{"formula": "Ti2TaAl3", "sg": "P4/mmm", "xc": "SevenNet-l3i5 (machine-learned potential)", "single-crystal elastic constant C44 [GPa]": 48.97}
{"formula": "TiSiC2", "sg": "P-4m2", "xc": "MACE-MPA-0 (machine-learned potential)", "single-crystal elastic constant C44 [GPa]": 61.03, "Hill-averaged Poisson ratio": 0.373, "longitudinal wave speed c_L in a polycrystal [km s⁻¹]": 7.798, "isotropic aggregate V_S [km s⁻¹]": 3.510, "Debye temperature from elastic constants [K]": 521.2}